Calculated properties

We ran r²SCAN on Cu5SnY [Pnma] and found that its H adsorption energy (r2SCAN) is -0.569 eV.